## Si–Sn bond cleavage in SiH2(OH)-SnH3 (a cluster model of SiGeSn) by F⁻ in aqueous solution, with 3 extra explicit water molecules and 1 M etchant, via an associative route
r2SCAN-D4/SMD//B3LYP-D4 results
remark: this method missed its lab check; the change with temperature is unreliable; rough, as its top isn't a saddle
log10 of the Eyring rate per bond in s⁻¹ (80 °C, 1 mol/L of etchant): 6.3

## the aqueous cleavage of the Si-Si bond of SiH(SiH3)2-SiH3 (a cluster model of silicon) by water, 2 further explicit waters, in pure water, direct path with no adduct
r2SCAN-D4/SMD//B3LYP-D4 results
remark: this method missed its lab check; the change with temperature is unreliable
log10 of the Eyring rate per bond in s⁻¹ (80 °C, in pure water): -10.0
log10 of the Eyring rate per bond in s⁻¹ (160 °C, in pure water): -7.2

## Ti–O bond cleavage in Ti(OH)3-OTi(OH)3 (a cluster model of TiO2) by aqueous NH2OH attacking through its O atom, explicit solvation by 3 further H2O, 1 mol dm⁻³ etchant, mechanism in which the metal first coordinates the new ligand
ωB97M-V/C-PCM//B3LYP-D4 results
remark: this method missed its lab check; the change with temperature is unreliable; the metal has fewer neighbors than in many solids, so may react far more easily than its film; the metal may hold too few waters; ωB97M-V's barriers on metals are below measured ones; forms with a further bridge, which can be much lower, were left out
log10 of the Eyring rate per bond in s⁻¹ (80 °C, 1 mol/L of etchant): 5.0

## the aqueous cleavage of the In-N bond of In(NH2)2(NH3)-NHIn(NH2)2(NH3) (a cluster model of InN) by HF2⁻, 3 further explicit waters, etchant at 1 mol/L, a path on which the metal first binds the new group
ωB97M-V/C-PCM//B3LYP-D4 results
remark: this method missed its lab check; the change with temperature is unreliable; the metal has fewer neighbors than in many solids, so may react far more easily than its film; the metal may hold too few waters; ωB97M-V's barriers on metals are below measured ones; forms with a further bridge, which can be much lower, were left out
log10 of the Eyring rate per bond in s⁻¹ (80 °C, 1 mol/L of etchant): 5.2